{"compound": "V_O near the interfaces of a HfO2/SiO2 bilayer on Si(110)", "system": "Si(110)/a-SiO2 interface 1, upper Si face, 0.8 Å inside the SiO2, site with 2 nearest-neighbor Si", "method": "HSE06", "remark": "one site in one model", "total spin magnetization in charge state +2 [Bohr magnetons]": 0.00, "shortest Si-Si distance across the vacancy in charge state +2 [angstrom]": 4.43}
{"compound": "substitutional Si on the C site near the SiO2/4H-SiC(1-100) interface", "system": "d = 0.2 Å from interface 2 into a-SiO2, first shell 1 O / 3 Si", "method": "HSE06", "remark": "one site in one model", "total spin magnetization in charge state +2 [Bohr magnetons]": 0.00, "nearest-neighbour distance of the Si atom (Si–O), q = +2 [angstrom]": 1.613, "intrinsic atomic orbital charge, Si atom, q = +2 [e]": 0.80}
{"compound": "V_O–Cl pair near the orthorhombic Hf0.5Zr0.5O2(100)/amorphous Al2O3 heterointerface", "system": "in the amorphous Al2O3, 0.0 Å away from interface 1", "method": "HSE06", "remark": "one site in one model", "total spin magnetization in charge state +3 [Bohr magnetons]": 0.00, "nearest-neighbour distance of the Cl atom (Cl–Al), q = +3 [angstrom]": 2.276, "intrinsic atomic orbital charge, Cl atom, q = +3 [e]": -0.07}
{"compound": "Al replacing In near the interface of an amorphous HfO2 layer on amorphous In3GaZn2O8", "system": "within a-In3GaZn2O8, 0.6 Å beyond interface 2, first shell of 6 O", "method": "HSE06", "remark": "one site in one model", "total spin magnetization in charge state 0 [Bohr magnetons]": 0.00, "nearest-neighbour distance of the Al atom (Al–O), q = 0 [angstrom]": 1.785, "intrinsic atomic orbital charge, Al atom, q = 0 [e]": 1.20}
{"compound": "V_N–S complex near the SiO2/polar GaN interface", "system": "depth 1.3 Å in the GaN, Ga-polar (0001) face against SiO2, interface 1", "method": "HSE06", "remark": "one site in one model", "total spin magnetization in charge state -1 [Bohr magnetons]": 0.00, "nearest-neighbour distance of the S atom (S–Ga), q = -1 [angstrom]": 2.245, "intrinsic atomic orbital charge, S atom, q = -1 [e]": -0.15}
{"compound": "oxygen interstitial near the heterointerface of an amorphous HfO2 film on amorphous InGa3Zn2O8", "system": "depth 0.1 Å in amorphous HfO2 measured from interface 2, bonds to 1 In and 2 O in the +2 charge state and to 2 Ga, 1 In and 1 Zn in the -2 state", "method": "HSE06", "remark": "one site in one model; the defect moves or rebonds away from this site", "total spin magnetization in charge state -2 [Bohr magnetons]": 0.00, "nearest-neighbour distance of the O atom (O–Ga), q = -2 [angstrom]": 1.914, "intrinsic atomic orbital charge, O atom, q = -2 [e]": -0.89}
{"compound": "V_Al near the SiO2/Al0.25Ga0.75N interface on the polar faces of Al0.25Ga0.75N", "system": "0.6 Å into the Al0.25Ga0.75N from interface 1, the metal face, (0001), of Al0.25Ga0.75N against SiO2, at a site bonded to 3 N + 1 O", "method": "HSE06", "remark": "one site in one model", "total spin magnetization in charge state -3 [Bohr magnetons]": 0.00, "shortest N–O separation across the vacancy, charge state -3 [angstrom]": 2.90}
{"compound": "N replacing O, plus added H, near the interface of an amorphous Al2O3 layer on amorphous InGaZnO4", "system": "in the amorphous InGaZnO4, 6.6 Å away from interface 2", "method": "HSE06", "remark": "one site in one model; its depth differs with its charge", "total spin magnetization in charge state +2 [Bohr magnetons]": 0.00}
{"compound": "hydrogen interstitial near the heterointerface of an amorphous HfO2 film on amorphous In2O3", "system": "depth of 2.1 Å in amorphous HfO2 from interface 1, 1 O neighbor(s) in charge state +1, 2 Hf and 1 In neighbor(s) in charge state -1", "method": "HSE06", "remark": "one site in one model; its depth differs with its charge", "total spin magnetization in charge state -1 [Bohr magnetons]": 0.00, "nearest-neighbour distance of the H atom (H–In), q = -1 [angstrom]": 1.932, "intrinsic atomic orbital charge, H atom, q = -1 [e]": -0.26}
{"compound": "V_O–N complex near the interface of SiO2 with Si(001), model 3", "system": "in the amorphous SiO2, 1.8 Å away from interface 1", "method": "HSE06", "remark": "one site in one model; the defect moves or rebonds away from this site; its depth differs with its charge", "total spin magnetization in charge state 0 [Bohr magnetons]": 1, "nearest-neighbour distance of the N atom (N–Si), q = 0 [angstrom]": 1.729, "intrinsic atomic orbital charge, N atom, q = 0 [e]": -1.08, "Hirshfeld spin on the main spin-bearing atom, Si, q = 0 [Bohr magnetons]": 0.49}
{"compound": "regular Ge-Ge bond with added 2 H near the interface of nitrided GeO2 on Ge(001)", "system": "depth in Ge = 1.1 Å, relative to interface 2", "method": "HSE06", "remark": "one site in one model; the passivant doesn't stay bonded at the defect; its depth differs with its charge", "total spin magnetization in charge state +4 [Bohr magnetons]": 0.00}
{"compound": "oxygen interstitial near the heterointerface of an amorphous Hf0.5Zr0.5O2 film on amorphous SiO2", "system": "z = 1.2 Å into a-Hf0.5Zr0.5O2 (z = 0 at interface 1), nearest bonded atoms 3 Zr at q = +1 and 3 Zr at q = -2", "method": "HSE06", "remark": "one site in one model; the defect moves or rebonds away from this site", "total spin magnetization in charge state -1 [Bohr magnetons]": 1, "nearest-neighbour distance of the O atom (O–Zr), q = -1 [angstrom]": 2.055, "intrinsic atomic orbital charge, O atom, q = -1 [e]": -0.78, "Hirshfeld spin on the main spin-bearing atom, O, q = -1 [Bohr magnetons]": 0.51}
{"compound": "regular Si-Si bond with added 2 F near the interface of SiO2 on relaxed Si0.25Ge0.75(001)", "system": "in the Si0.25Ge0.75, 0.7 Å away from interface 2", "method": "HSE06", "remark": "one site in one model", "total spin magnetization in charge state 0 [Bohr magnetons]": 0.00}
{"compound": "V_O near the a-Al2O3/bixbyite-In2O3(001) interface", "system": "interface 2, 2.5 Å deep in bixbyite In2O3, In coordination 4", "method": "HSE06", "remark": "one site in one model", "total spin magnetization in charge state 0 [Bohr magnetons]": 0.00, "shortest In-In distance across the vacancy in charge state 0 [angstrom]": 3.25}
{"compound": "a Ga vacancy near the interface of HfO2 on GaAs(110)", "system": "7.1 Å into the GaAs from interface 2, the lower (110) face of GaAs against HfO2, at a site bonded to 4 As", "method": "HSE06", "remark": "one site in one model", "total spin magnetization in charge state -1 [Bohr magnetons]": 2, "shortest As-As distance across the vacancy in charge state -1 [angstrom]": 3.58, "Hirshfeld spin on the main spin-bearing atom, As, q = -1 [Bohr magnetons]": 0.53}
{"compound": "O interstitial at the a-SiO2/a-InGaZnO4 interface, structural model 2", "system": "4.0 Å deep in a-InGaZnO4 from interface 2, coordination 2 In + 1 Zn (q = +1), 2 In + 1 Zn (q = -2)", "method": "HSE06", "remark": "one site in one model; the defect moves or rebonds away from this site; its depth differs with its charge", "total spin magnetization in charge state -1 [Bohr magnetons]": 1, "nearest-neighbour distance of the O atom (O–Zn), q = -1 [angstrom]": 1.968, "intrinsic atomic orbital charge, O atom, q = -1 [e]": -0.71, "Hirshfeld spin on the main spin-bearing atom, O, q = -1 [Bohr magnetons]": 0.58}